r²SCAN predicts that NiNdGe2 in Cmcm, no. 63 has a ratio of the two largest principal plasma energies (smaller/larger) of 0.97, a solar absorptance αs (flat surface) of 46 %, a daylight transmittance at a film thickness of 10 nm of 28 %, a localised surface plasmon Q factor (−ε1/ε2) for 633 nm light of 0.00, a R(633 nm) of 49 % and a polarised reflectance contrast ΔR at 633 nm of 6 points.
r²SCAN predicts that Sc4GeS2 in Cmcm, no. 63 has a ratio of the two largest principal plasma energies (smaller/larger) of 0.92, a solar absorptance αs (flat surface) of 52 %, a daylight transmittance at a film thickness of 200 nm of 0.00 %, a localised surface plasmon Q factor (−ε1/ε2) for 555 nm light of 0.00, a R(555 nm) of 39 % and a polarised reflectance contrast ΔR at 555 nm of 7 points.
r²SCAN predicts that Zr3O in P6322 has a ratio of the two largest principal plasma energies (smaller/larger) of 0.56, a solar absorptance αs (flat surface) of 45 %, a daylight transmittance at a film thickness of 10 nm of 20 %, a localised surface plasmon Q factor (−ε1/ε2) for 633 nm light of 0.00, a R(633 nm) of 52 % and a polarised reflectance contrast ΔR at 633 nm of 7 points.
r2SCAN+rVV10 predicts that In2KSb2 in C2/m, no. 12 has a ratio of the two largest principal plasma energies (smaller/larger) of 0.62, a solar absorptance αs (flat surface) of 60 %, a daylight transmittance at a film thickness of 200 nm of 0.00 %, a localised surface plasmon Q factor (−ε1/ε2) for 555 nm light of 0.00, a R(555 nm) of 38 % and a polarised reflectance contrast ΔR at 555 nm of 10 points.
r²SCAN gives FeCo4Ga in P3m1 a ratio of the two largest principal plasma energies (smaller/larger) of 1, a solar absorptance αs (flat surface) of 35 %, a daylight transmittance at a film thickness of 200 nm of 0.00 %, a localised surface plasmon Q factor (−ε1/ε2) for 555 nm light of 0.22, a R(555 nm) of 59 % and a polarised reflectance contrast ΔR at 555 nm of 6 points.
r2SCAN+rVV10 gives YCo2Si2 in I4/mmm a ratio of the two largest principal plasma energies (smaller/larger) of 0.67, a solar absorptance αs (flat surface) of 45 %, a daylight transmittance at a film thickness of 10 nm of 40 %, a localised surface plasmon Q factor (−ε1/ε2) for 633 nm light of 0.19, a R(633 nm) of 49 % and a polarised reflectance contrast ΔR at 633 nm of 24 points.
r²SCAN predicts that Pu2Si3 in Cmcm has a ratio of the two largest principal plasma energies (smaller/larger) of 0.68, a solar absorptance αs (flat surface) of 47 %, a daylight transmittance at a film thickness of 200 nm of 0.00 %, a localised surface plasmon Q factor (−ε1/ε2) for 555 nm light of 0.00, a R(555 nm) of 51 % and a polarised reflectance contrast ΔR at 555 nm of 6 points.
r²SCAN predicts that α-Ga5Fe6 has a ratio of the two largest principal plasma energies (smaller/larger) of 0.98, a solar absorptance αs (flat surface) of 40 %, a daylight transmittance at a film thickness of 10 nm of 22 %, a localised surface plasmon Q factor (−ε1/ε2) for 633 nm light of 0.08, a R(633 nm) of 57 % and a polarised reflectance contrast ΔR at 633 nm of 4 points.
r2SCAN+rVV10 gives La5Te5S2 in C2/m, no. 12 a ratio of the two largest principal plasma energies (smaller/larger) of 0.58, a solar absorptance αs (flat surface) of 74 %, a daylight transmittance at a film thickness of 10 nm of 68 %, a localised surface plasmon Q factor (−ε1/ε2) for 633 nm light of 0.00, a R(633 nm) of 25 % and a polarised reflectance contrast ΔR at 633 nm of 1 points.
r²SCAN gives AuRbTe in P63/mmc, no. 194 (remark: only rough, in a semimetal) a ratio of the two largest principal plasma energies (smaller/larger) of 1.
r²SCAN predicts that A15 Ta3Sb has a ratio of the two largest principal plasma energies (smaller/larger) of 1, a solar absorptance αs (flat surface) of 43 %, a daylight transmittance at a film thickness of 10 nm of 18 %, a localised surface plasmon Q factor (−ε1/ε2) for 633 nm light of 0.00, a R(633 nm) of 55 % and a polarised reflectance contrast ΔR at 633 nm of 0 points.
r²SCAN gives Zn2Ti4O in Fd-3m, no. 227 a ratio of the two largest principal plasma energies (smaller/larger) of 1, a solar absorptance αs (flat surface) of 44 %, a daylight transmittance at a film thickness of 10 nm of 20 %, a localised surface plasmon Q factor (−ε1/ε2) for 633 nm light of 0.00, a R(633 nm) of 52 % and a polarised reflectance contrast ΔR at 633 nm of 0 points.
r²SCAN predicts that Sn2Pd2Mg in P-3m1, no. 164 has a ratio of the two largest principal plasma energies (smaller/larger) of 0.75, a solar absorptance αs (flat surface) of 44 %, a daylight transmittance at a film thickness of 10 nm of 19 %, a localised surface plasmon Q factor (−ε1/ε2) for 633 nm light of 0.00, a R(633 nm) of 53 % and a polarised reflectance contrast ΔR at 633 nm of 5 points.
r²SCAN predicts that W3ZrN4 in Pm-3m, no. 221 has a ratio of the two largest principal plasma energies (smaller/larger) of 1, a solar absorptance αs (flat surface) of 17 %, a daylight transmittance at a film thickness of 10 nm of 29 %, a localised surface plasmon Q factor (−ε1/ε2) for 633 nm light of 2.18, a R(633 nm) of 84 % and a polarised reflectance contrast ΔR at 633 nm of 0 points.
r²SCAN gives CoHfSi in Pnma, no. 62 a ratio of the two largest principal plasma energies (smaller/larger) of 0.97, a solar absorptance αs (flat surface) of 48 %, a daylight transmittance at a film thickness of 10 nm of 23 %, a localised surface plasmon Q factor (−ε1/ε2) for 633 nm light of 0.00, a R(633 nm) of 51 % and a polarised reflectance contrast ΔR at 633 nm of 4 points.
r²SCAN gives PdNiTe in P4/nmm, no. 129 a ratio of the two largest principal plasma energies (smaller/larger) of 1, a solar absorptance αs (flat surface) of 41 %, a daylight transmittance at a film thickness of 10 nm of 40 %, a localised surface plasmon Q factor (−ε1/ε2) for 633 nm light of 0.31, a R(633 nm) of 51 % and a polarised reflectance contrast ΔR at 633 nm of 12 points.
r²SCAN gives La2O in R-3m, no. 166 a ratio of the two largest principal plasma energies (smaller/larger) of 1, a solar absorptance αs (flat surface) of 42 %, a daylight transmittance at a film thickness of 10 nm of 44 %, a localised surface plasmon Q factor (−ε1/ε2) for 633 nm light of 0.68, a R(633 nm) of 60 % and a polarised reflectance contrast ΔR at 633 nm of 4 points.
r²SCAN gives Zn2ZrGe2 in P-3m1, no. 164 a ratio of the two largest principal plasma energies (smaller/larger) of 0.80, a solar absorptance αs (flat surface) of 47 %, a daylight transmittance at a film thickness of 10 nm of 20 %, a localised surface plasmon Q factor (−ε1/ε2) for 633 nm light of 0.00, a R(633 nm) of 52 % and a polarised reflectance contrast ΔR at 633 nm of 11 points.
r²SCAN predicts that Zn5Fe4 in I4/mmm, no. 139 has a ratio of the two largest principal plasma energies (smaller/larger) of 0.91, a solar absorptance αs (flat surface) of 35 %, a daylight transmittance at a film thickness of 10 nm of 28 %, a localised surface plasmon Q factor (−ε1/ε2) for 633 nm light of 0.30, a R(633 nm) of 57 % and a polarised reflectance contrast ΔR at 633 nm of 6 points.
r²SCAN predicts that Co3U2Ge in P63/mmc, no. 194 has a ratio of the two largest principal plasma energies (smaller/larger) of 0.54, a solar absorptance αs (flat surface) of 38 %, a daylight transmittance at a film thickness of 10 nm of 13 %, a localised surface plasmon Q factor (−ε1/ε2) for 633 nm light of 0.00, a R(633 nm) of 63 % and a polarised reflectance contrast ΔR at 633 nm of 2 points.
r²SCAN gives Cu3Mg2Ge in P63/mmc, no. 194 a ratio of the two largest principal plasma energies (smaller/larger) of 0.67, a solar absorptance αs (flat surface) of 37 %, a daylight transmittance at a film thickness of 10 nm of 15 %, a localised surface plasmon Q factor (−ε1/ε2) for 633 nm light of 0.06, a R(633 nm) of 60 % and a polarised reflectance contrast ΔR at 633 nm of 4 points.
r²SCAN gives SnTi3O in Pm-3m, no. 221 a ratio of the two largest principal plasma energies (smaller/larger) of 1, a solar absorptance αs (flat surface) of 42 %, a daylight transmittance at a film thickness of 10 nm of 29 %, a localised surface plasmon Q factor (−ε1/ε2) for 633 nm light of 0.48, a R(633 nm) of 63 % and a polarised reflectance contrast ΔR at 633 nm of 0 points.
r²SCAN gives Pt2MnAl in I4/mmm a ratio of the two largest principal plasma energies (smaller/larger) of 1, a solar absorptance αs (flat surface) of 38 %, a daylight transmittance at a film thickness of 10 nm of 25 %, a localised surface plasmon Q factor (−ε1/ε2) for 532 nm light of 0.196, a R(532 nm) of 56 % and a polarised reflectance contrast ΔR at 532 nm of 8 points.
r²SCAN gives Zr2SiSb3 in P21/m, no. 11 a ratio of the two largest principal plasma energies (smaller/larger) of 0.90, a solar absorptance αs (flat surface) of 49 %, a daylight transmittance at a film thickness of 10 nm of 18 %, a localised surface plasmon Q factor (−ε1/ε2) for 633 nm light of 0.00, a R(633 nm) of 50 % and a polarised reflectance contrast ΔR at 633 nm of 6 points.